B2Cl3I3 (Pm) / HSE06+D3 / shortest center-to-vertex distance in the Cl coordination polyhedron: 1.726 Å / longest Cl–neighbour distance in the first coordination sphere: 1.732 Å
Heusler AlPd2Zr (Fm-3m), biaxially strained by +2% in the (001) plane / r2SCAN / density: 8.211 g/cm^3 / mean nearest-neighbour distance: 2.793 Å / shortest center-to-vertex distance in the Pd coordination polyhedron: 2.793 Å / longest Pd–neighbour distance in the first coordination sphere: 2.793 Å / εzz (z normal to the (001) plane): -2.856 %
MgBeGe2P4 (I-4), -1.2% biaxial strain in the (001) plane / r2SCAN / average volume per atom: 19.5 Å³/atom
hexagonal MgB2, [11-20] axis strained uniaxially by +1.5% / r2SCAN (remark: without LO-TO splitting) / highest-frequency Γ mode without LO–TO splitting: 705 cm⁻¹
B5N2P2As (I-4m2) / optB88-vdW / directionally averaged hole effective mass (harmonic mean): 0.289 m_e
CuSrTeF (P4/nmm) / LDA / average volume per atom: 19.2 Å³/atom
MgCdZn2Se4 (P-42m) / r2SCAN / enthalpy of formation: -0.97 eV atom⁻¹
Ga2Ag2SeSTe2 (C2) / PBEsol / polycrystalline P-wave velocity: 3.301 km/s / transverse elastic wave velocity in the polycrystal: 1.720 km/s / θD from elastic constants: 193.9 K